When a Zn atom (neighbours O at 1.87, 1.89, 2.09 and 2.12 Å; nearest metal In at 2.93 Å; 2.89 Å from the defect) at interstitial H (charge +1; as a hydroxyl; nearest metals In at 2.8 Å, Zn at 2.9 Å, In at 3.0 Å, Zn at 3.0 Å and In at 3.1 Å) in amorphous InGaZnO4 of low density (5.24 g/cm³) is calculated with LAK on r2SCAN geometries (remark: such values missed their lab check; a learned potential made the glass; includes a lasting rearrangement of the glass; the sign means little, as η is near 1), the ⁶⁷Zn quadrupole coupling C_Q (eQV_zz/h) is -31.7 MHz and the electric field gradient asymmetry parameter is 0.91.